formula  space group  functional  remark  energy of formation [eV per atom]
AgSbF₄  P4/mmm, No. 123  RPA@r2SCAN  -  -1.8
Zn₂PdZr₃  P4mm, No. 99  vdW-DF2  -  -0.3
Li₂SiSe₃  Imm2, No. 44  LAK  -  -0.9
AlZn₂Sr₂  Immm, No. 71  r²SCAN  -  -0.3
HgKRbTe  F4̄3m, No. 216  AM05  -  -0.7
GaSrB₂O₆  R3̄, No. 148  GGA-PBEsol  -  -2.3
ZrVSn  P4/nmm  LDA  -  -0.3
Ti4S3Se3Te2  P3m1  LDA  doubtful: it includes the strain energy of another functional's geometry  -1.1
Ga₄InAs₂Sb₃  R3m, No. 160  r2SCAN+SOC  doubtful: it includes the strain energy of another functional's geometry  -0.3
SnBi₂PbO₆  R3, No. 146  MACE-MPA-0 (machine-learned potential)  -  -1.4
potassium telluride  P4/nmm, No. 129  LDA  -  -1.0
KInS2  P3m1  WC  doubtful: it includes the strain energy of another functional's geometry  -0.8
CdAgCuGeS₂Te₂  C2, No. 5  PET-OMat-S (machine-learned potential)  -  -0.2
Ag₂KSb  Fm3̄m, No. 225  PET-OMat-S (machine-learned potential)  -  0.0
Ir5InAl4  P4/mmm  BEEF-vdW  -  -0.8
Au₂K₃CsP₂  Pm, No. 6  GGA-PBEsol  -  -0.5
SnTlCsCl₅Br  Imm2, No. 44  SevenNet-0 (machine-learned potential)  -  -1.3
Pd₄Ru₂Sc₃Zr₃  I4/mmm, No. 139  r²SCAN  -  -0.8
Ti₃WC₄  Pmm2, No. 25  HSE  -  -0.2
cesium niobate  P4mm, No. 99  HSE  -  -2.5
ordered Na₀.₅Li₀.₅S  P6̄m2, No. 187  SevenNet-l3i5 (machine-learned potential)  -  -0.8
CuAg₅  P4/mmm, No. 123  optB88-vdW  -  0.0
RuTiCN  Pmm2, No. 25  r2SCAN+SOC  -  -0.3
ordered InP₀.₄As₀.₆  I4̄m2, No. 119  r²SCAN  -  -0.4
MgLiSeI  R3m, No. 160  HSE  -  -1.4
SnRbH  P2₁/m, No. 11  RPA@r2SCAN  -  -0.2
ordered HgSi₀.₂₅Ge₀.₇₅  Pmm2, No. 25  SOGGA  -  0.2
BeCu2Cl4  I-42m  r2SCAN+D4  doubtful: it includes the strain energy of another functional's geometry  -1.1
HfAl2Si  I-4m2  OFR2  -  -0.4
Pb₂Cu₂ScCa  P3̄m1, No. 164  r2SCAN+rVV10  -  -0.4
Ag₂AuTi  I4/mmm, No. 139  LDA  doubtful: it includes the strain energy of another functional's geometry  -0.1
ZnLaPN  R3m, No. 160  BLYP  -  -0.8